Calculated properties

Crystal & Space group & Theory & Nearest-neighbour Ag–Sb distance [Å] & Nearest-neighbour Sr–Sb distance [Å] \\
\hline
SrAgSb & P2₁/m, #11 & r²SCAN+rVV10 & 2.86 & 3.29 \\